Formula  Space group  Functional  Mean distance from the Mg site to its 4 nearest neighbours [Å]
Mg3Al3Sb3SO2  Cm  r2SCAN meta-GGA  2.505
MgZn₂STeSe  C2  r2SCAN meta-GGA  2.559
Mg3Hg2Se3Te2  Cm  DFT (PBEsol)  2.653
MgZn₂SSe₂  Cm  r2SCAN meta-GGA  2.526